Simulation summary

When La2Cu2AlInGa4 in Pmm2 (under biaxial strain of -1.5% in the (100) plane) is calculated with r²SCAN+D4, the calculated E<sub>g</sub> is 0.00 eV.
When beta-NiC<sub>2</sub>O<sub>4</sub> is calculated with WC, the calculated E<sub>g</sub> is 0.92 eV.